DFT results

At the scalar-relativistic r²SCAN level, an isolated pair of neutral Cr and Tl atoms (lowest electronic state found, positive if the Tl end is positive) shows an electric dipole moment at an internuclear distance of 1.3 Å of -0.16 D, an electric dipole moment at an internuclear distance of 1.4 Å of -2.60 D, an electric dipole moment at an internuclear distance of 1.5 Å of -2.95 D, an electric dipole moment at an internuclear distance of 1.6 Å of -0.43 D, an electric dipole moment at an internuclear distance of 1.8 Å of -0.81 D and an electric dipole moment at an internuclear distance of 2 Å of -1.11 D. According to scalar-relativistic r²SCAN, a neutral Re atom interacting with a neutral Hg atom in vacuum (lowest electronic state located, positive if the negative end points away from Hg) has an electric dipole moment at an internuclear distance of 2.8 Å of 0.81 D. According to rev-vdW-DF2, gaseous Hf(C8H13O3)4 (C8H13O3 has SMILES CC([O-])=CC(=O)OC(C)(C)C) (from the crystal with space group I41/a, 2 formula units per primitive cell, hypothetical packing copied from the Zr analogue) has a dipole moment magnitude of 0.00 D, a lowest normal-mode frequency (harmonic) of 5 cm⁻¹ and an average hafnium–oxygen bond length of 2.178 Å. At the scalar-relativistic r²SCAN level, a neutral S atom interacting with a neutral Xe atom in vacuum (lowest electronic state located, positive if the negative end points away from Xe) shows an electric dipole moment at an internuclear distance of 0.6 Å of 1.06 D, an electric dipole moment at an internuclear distance of 0.7 Å of 1.38 D, an electric dipole moment at an internuclear distance of 0.8 Å of 2.52 D, an electric dipole moment at an internuclear distance of 0.9 Å of 2.72 D, an electric dipole moment at an internuclear distance of 1 Å of 0.54 D and an electric dipole moment at an internuclear distance of 1.1 Å of 0.15 D. At the PBE0-D3(BJ) level, gaseous YCl2(NMe2) shows a total dipole moment of 3.02 D, an E$_{HOMO}$ of -6.68 eV, a calculated E$_{gap}$ (HOMO-LUMO) of 4.54 eV, an E$_{ZPE}$ of 217.9 kJ/mol, an absolute entropy at 298 K (standard state) of 410 J/(mol K) and a harmonic IR peak position of the most intense band of 2976 cm⁻¹. At the ωB97M-V without VV10//ωB97X-D3(BJ) level, gaseous SnH(OH)2 (name: hydridodihydroxotin) shows a permanent electric dipole moment of 2.52 D. At the PBE0-D3(BJ) level, gaseous Ni(tfac)2 (tfac: trifluoroacetylacetonato) (remark: a ground state's spin is unsure) shows a total dipole moment of 0.03 D, an E$_{HOMO}$ of -7.08 eV, a calculated E$_{gap}$ (HOMO-LUMO) of 5.00 eV, an E$_{ZPE}$ of 478.2 kJ/mol, an absolute entropy at 298 K (standard state) of 623 J/(mol K) and a harmonic IR peak position of the most intense band of 1670 cm⁻¹. At the ωB97M-V without VV10//ωB97X-D3(BJ) level, gaseous RuFCl2 (name: dichlorofluororuthenium) shows a permanent electric dipole moment of 1.13 D.